1. V8Bi7SrO32 [No. 1]: hybrid DFT (HSE06) theoretical bandgap energy 1.1 eV
2. K2SiO3 [Cmcm]: hybrid DFT (HSE06) theoretical minimum direct energy gap 5.68 eV